First-principles data

the step in which adsorbed MoF<sub>5</sub> and adsorbed B react to give adsorbed MoF<sub>4</sub> and adsorbed BF on Mo(110) was studied in harmonic transition-state theory on RPBE//rev-vdW-DF2 (remark: a lower path, on which other bonds change too, may exist), where its log10 of the site-normalized forward rate constant in s⁻¹ at unit coverages, 200 °C equals 0.9, its log10 of the site-normalized forward rate constant in s⁻¹ at unit coverages, 300 °C equals 3.0, its log10 of the site-normalized forward rate constant in s⁻¹ at unit coverages, 400 °C equals 4.6 and its log10 of the backward rate constant in site⁻¹ s⁻¹ at 300 °C and unit coverages equals -6.2.
the gas-phase reaction PH2(NHMe) → PH + MeNH2 was studied in transition-state theory on PBE0-D3(BJ) (remark: not checked against measurements; the products need a change of spin), where its log10[k∞(200 °C)/s⁻¹] equals -11.6, its log10[k∞(300 °C)/s⁻¹] equals -7.3 and its log10[k∞(400 °C)/s⁻¹] equals -4.2.
Within HSE06 on r2SCAN geometries, an O atom (bonded to 2 In, 1 Ga and 1 Zn at 1.90 to 2.23 Å) in amorphous InGaZnO4 (cooled at 270 K/ps) (defect-free, quenched sample 1) (remark: such values missed their lab check; a learned potential made the glass) is found to have a C_Q(¹⁷O) of 2.30 MHz.
a 5-atom Al cluster on α-cristobalite SiO<sub>2</sub>(101) at 4.9 F nm⁻² (most stable cluster geometry obtained, surface reaction not included) was studied in DFT-PBEsol (remark: the same calculation in r2SCAN+rVV10 missed its lab check; rests on an intact structure that is metastable against reacting with the surface; the flat form isn't level), where its cluster binding energy per atom vs. separated adatoms on the surface (positive = bound) equals 1.82 eV, its energy required to detach a single atom from the cluster onto the bare surface as an isolated adatom equals 2.69 eV, its formation energy per metal atom (reference: bulk metal) equals 1.83 eV, its average energy per atom needed to remove all atoms of the cluster from the surface to vacuum as free atoms equals 1.98 eV and its fragmentation energy into adsorbed clusters of 3 and 2 atoms equals 3.41 eV.
Within HSE06 on r2SCAN geometries, Si substituting for N at a prismatic stacking fault (PSF) on (11-20) in hexagonal gallium(III) nitride in No. 186 (1/2[1-101] shift, net charge -1 in units of the elementary charge) (remark: not checked against measurements) is found to have an E<sub>seg</sub> at the site nearest the fault plane, negative for binding of -0.503 eV.
Within r2SCAN+rVV10//rev-vdW-DF2, acac adsorbed on Al/Ni-terminated NiAl(110) precovered with 12.8 Al per nm² (0.94 nm² cell, acac: acetylacetonate) (remark: the same calculation in rev-vdW-DF2 missed its lab check on clean surfaces; the surface itself rearranges) is found to have an energy of formation from CH<sub>4</sub>(g), H<sub>2</sub>O(g) and H<sub>2</sub>(g) of 3.82 eV and a ΔΔE_ads vs. clean surface (positive = weaker binding) of -0.80 eV.
The etch step CH3F(g) → CH3 (on 1 O) + F (on 1 Hf) (CH3F breaking its C-F bond) on unmodified (-111) face of monoclinic-phase HfO<sub>2</sub> (1.31 nm² surface cell) was studied in transition-state theory on ωB97M-V//r2SCAN+rVV10 (remark: not checked against measurements), where its log10 of the rate per vacant site in s⁻¹ for barrier crossing from the gas phase, 1 Torr and 250 °C equals -6.6, its log10 of the rate per vacant site in s⁻¹ for barrier crossing from the gas phase, 1 Torr and 600 °C equals -3.1, its common logarithm of the elementary-step rate constant in s⁻¹ at 25 °C, referenced to the adsorbed state equals -14.6, its common logarithm of the elementary-step rate constant in s⁻¹ at 250 °C, referenced to the adsorbed state equals -3.2 and its common logarithm of the elementary-step rate constant in s⁻¹ at 600 °C, referenced to the adsorbed state equals 2.9.
Within transition-state theory on HSE06-D3(BJ)//r2SCAN+rVV10, the reaction BH3(g) → BH2* + H* (dissociative adsorption; BH2 goes to the Si rest atom and H to the Si adatom) at an adatom and the nearest rest atom (bare Si and bare Si) on clean Si(111)-2×2 with adatoms (1.54 nm² cell) (remark: r2SCAN+rVV10 missed its lab check on barriers) is found to have a log k (base 10, s⁻¹) referenced to the adsorbed state, T = 400 °C of 8.3, a log k (base 10, s⁻¹) referenced to the adsorbed state, T = 600 °C of 9.2, a log k (base 10, s⁻¹) referenced to the adsorbed state, T = 800 °C of 9.8 and a log k (base 10, s⁻¹) referenced to the adsorbed state, T = 1000 °C of 10.2.
An inhibitor layer of trimethoxy(propyl)silane (bound by Si(nPr)(OMe)3 → SiC5H13O2* + CH3O*) on clean TiN (100) facet (1.78 nm² supercell) was studied in optB88-vdW//r2SCAN+rVV10 (remark: r2SCAN+rVV10 missed its lab check on layers' densities and losses; its electronic state is in doubt), where its number of molecules per unit area at saturation (until sites run out or further molecules gain over 0.5 eV less than the first) equals 1.7 molecules per nm².
Within harmonic transition-state theory on RPBE//rev-vdW-DF2, the loss of one H atom from adsorbed CH<sub>3</sub>NC(CH<sub>3</sub>)NC to the Ru(0001) surface, leaving CH<sub>2</sub>NC(CH<sub>3</sub>)NC* and H* is found to have a base-10 logarithm of the forward reaction rate constant in s⁻¹ at 200 °C of 8.5, a base-10 logarithm of the forward reaction rate constant in s⁻¹ at 300 °C of 9.3, a base-10 logarithm of the forward reaction rate constant in s⁻¹ at 400 °C of 9.8 and a log10 of the backward rate constant in site⁻¹ s⁻¹ at 300 °C and unit coverages of 6.7.
Cu interstitial in a-SrTiO<sub>3</sub> (charge state +2, averaged over the lowest-energy site in each cell) was studied in DFT-r2SCAN (remark: this method missed its lab check; a learned potential made the glass), where its minimum interatomic distance to Cu equals 1.93 Å.
Within PBEsol at r2SCAN's lattice, a pair made of the Cu interstitial and a C atom occupying an O lattice site in corundum (aluminum oxide) (defect charge -1, C1 point symmetry) is found to have an average distance between the defect C atom and 3 neighboring Al atoms of 1.890 Å.